First-principles data

formula; space group; functional; result
TaIrCu4; F-43m, No. 216; BLYP; density of electronic states g(E) within roughly 0.2 eV on either side of the Fermi level 0.249 states/eV per atom
VSn2S2Se4; P3m1, No. 156; r²SCAN+rVV10; "density of electronic states g(E) within roughly 0.2 eV on either side of the Fermi level 0.290 states/eV per atom; spin polarisation near the Fermi level 71.44 %; largest atomic spin magnetic moment 1.475 μ_B"